Calculated properties

crystal  symmetry  case  theory  result
Nb2AsP  C2  -  r²SCAN+D3(BJ)  theoretical gap between filled and empty levels 0.000 eV
monoclinic MgZn$_{3}$W$_{4}$O$_{16}$  No. 3  neutral zinc-on-tungsten antisite (site 1 of 3), 24 atoms/cell  M08-HX  theoretical gap between filled and empty levels 3.430 eV; net spin moment of the cell 4 μB; largest spin moment on one atom 0.762 μB
orthorhombic RhAsS  No. 29  nickel-for-rhodium substitution, 1 of 8 replaced  hybrid DFT (HSE06)  theoretical gap between filled and empty levels 0.000 eV; net spin moment of the cell 1 μB; largest spin moment on one atom 0.998 μB
cubic ZrRh$_{3}$B  No. 221  palladium-for-rhodium substitution, 1 of 24 replaced  r²SCAN+rVV10  theoretical gap between filled and empty levels 0.000 eV
tetragonal TaTe$_{4}$  No. 124  -  PBEsol+U  theoretical gap between filled and empty levels 0.000 eV
trigonal Ge$_{3}$Bi$_{12}$Si$_{2}$Te$_{19}$  No. 157  well-separated dopants  rev-vdW-DF2  theoretical gap between filled and empty levels 0.000 eV
trigonal GaBNP  No. 156  neutral gallium interstitial, 36 atoms/cell  DFT (PBEsol)  theoretical gap between filled and empty levels 0.000 eV
In3GaPSb3  P1  neutral In interstitial, 32-atom cell  OFR2  theoretical gap between filled and empty levels 0.000 eV
WMoSSe3  P-6m2  Al substituting for Mo, 1 in 6  hybrid DFT (HSE06)  theoretical gap between filled and empty levels 0.000 eV
trigonal KMnSbCl$_{6}$  No. 149  neutral copper interstitial defect, 27 atoms/cell  RS-DDH  theoretical gap between filled and empty levels 2.642 eV; net spin moment of the cell 16 μB; largest spin moment on one atom 4.580 μB
orthorhombic BaMgSi  No. 62  neutral vacant magnesium site, 24 atoms/cell  DFT (PBEsol)  theoretical gap between filled and empty levels 0.000 eV
hexagonal Ga$_{3}$N$_{2}$As  No. 186  neutral vacant gallium site (next to 4 N), 48 atoms/cell  DFT (PBEsol)  theoretical gap between filled and empty levels 0.000 eV
NbW2ReSe8  Imm2  neutral Se vacancy (site 2 of 4), 24-atom cell  r²SCAN+rVV10  theoretical gap between filled and empty levels 0.098 eV
ScSb3Se6  P1  neutral Se-on-Sb antisite (site 2 of 3), 30-atom cell  rVV10  theoretical gap between filled and empty levels 0.000 eV
orthorhombic In$_{3}$Ga$_{3}$As$_{4}$Sb$_{2}$  No. 25  phosphorus-for-antimony substitution (next to 4 In), 1 of 4 replaced  rev-vdW-DF2  theoretical gap between filled and empty levels 0.016 eV
rhombohedral BaB$_{2}$VO$_{6}$  No. 148  zinc-for-boron substitution, 1 of 8 replaced  hybrid DFT (HSE06)  theoretical gap between filled and empty levels 0.000 eV; net spin moment of the cell 3 μB; largest spin moment on one atom 1.000 μB
rhombohedral LaYO$_{2}$  No. 166  -  rev-vdW-DF2  theoretical gap between filled and empty levels 0.000 eV
monoclinic ordered PbSe$_{0.5}$Te$_{0.5}$  No. 12  -  hybrid DFT (HSE06)  theoretical gap between filled and empty levels 0.992 eV
orthorhombic SrHfO$_{3}$  No. 62  vanadium-for-strontium substitution, 1 of 8 replaced  r²SCAN+D3(BJ)  theoretical gap between filled and empty levels 1.733 eV
triclinic In$_{6}$PAs$_{2}$Sb$_{3}$  No. 1  -  hybrid DFT (HSE06)  theoretical gap between filled and empty levels 0.106 eV
monoclinic Ga$_{8}$N$_{7}$P  No. 8  neutral vacant gallium site (site 3 of 6), 32 atoms/cell  DFT (r2SCAN)  theoretical gap between filled and empty levels 0.000 eV
SC16 GaAs  -  lead-for-gallium substitution, 1 of 16 replaced  DFT (PBEsol)  theoretical gap between filled and empty levels 0.000 eV
rhombohedral BaB$_{2}$PbO$_{6}$  No. 148  sulfur-for-oxygen substitution, 1 of 24 replaced  DFT (PBEsol)  theoretical gap between filled and empty levels 1.645 eV
wolframite-type MgMoO$_{4}$  -  phosphorus-for-oxygen substitution (next to 1 Mg and 2 Mo), x_P = 6.25%  hybrid DFT (HSE06)  theoretical gap between filled and empty levels 1.607 eV; net spin moment of the cell 1 μB; largest spin moment on one atom 0.807 μB
rhombohedral Cr$_{3}$GaTiSe$_{8}$  No. 160  neutral titanium-on-chromium antisite, 26 atoms/cell  hybrid DFT (HSE06)  theoretical gap between filled and empty levels 0.638 eV; net spin moment of the cell 16 μB; largest spin moment on one atom 3.151 μB
stannite-type Cu$_{2}$CdSnSe$_{4}$  -  -  HISS  theoretical gap between filled and empty levels 1.194 eV
CdHgC4N4S4  I-4  P substituting for S, 12.5% P  hybrid DFT (HSE06)  theoretical gap between filled and empty levels 1.819 eV; net spin moment of the cell 1 μB; largest spin moment on one atom 0.230 μB
triclinic Zr$_{2}$TiPd$_{2}$Ni$_{2}$As$_{4}$  No. 1  carbon-for-arsenic substitution (7-fold site), 1 of 12 replaced  hybrid DFT (HSE06)  theoretical gap between filled and empty levels 0.000 eV
monoclinic LiNbO$_{3}$  No. 6  phosphorus-for-oxygen substitution (2-fold site), 1 of 18 replaced  N12  theoretical gap between filled and empty levels 0.346 eV
C40 CrSi2  P6222  Y substituting for Cr, 1 in 9  MS-B86bl  theoretical gap between filled and empty levels 0.000 eV
In2Ga3As4Sb  F222  -  BEEF-vdW  theoretical gap between filled and empty levels 0.000 eV
orthorhombic In$_{3}$Ga$_{2}$As$_{2}$Sb$_{3}$  No. 22  -  r²SCAN+D4  theoretical gap between filled and empty levels 0.000 eV